First-principles data

With HSE06, we obtain for MgZnSeS (P1) (on the lattice of MgCdSeS) a nearest-neighbor distance averaged over all atoms of 2.477 Å and an average distance from the Zn site to its 4 nearest neighbors of 2.541 Å.
With PET-OMat-S (machine-learned potential), we obtain for wolframite-type magnesium molybdate (biaxially strained by -3.6% in the (001) plane, cell otherwise fixed) a strain energy per atom of 28.70 meV per atom and an average in-plane stress (σ<sub>xx</sub> + σ<sub>yy</sub>)/2 (tensile > 0) of -12.57 GPa.
With HSE06+D3(BJ), we obtain for SiSTe (R-3m, No. 166) ((0001) in-plane biaxial strain of -0.75%) a V/N of 20.8 A^3/atom.
Calculations on ordered In<sub>1.5</sub>Ga<sub>0.5</sub>BAs<sub>3</sub> (P3m1, No. 156) with PET-OMat-S+D3(BJ) (machine-learned potential) yield a formation energy of 0.14 eV atom⁻¹.